DFT results

| formula | space group | theory | density of states at the Fermi level [per eV per atom] |
|---|---|---|---|
| ZrRh5Zn2 | I4/mmm | r2SCAN meta-GGA | 0.48 |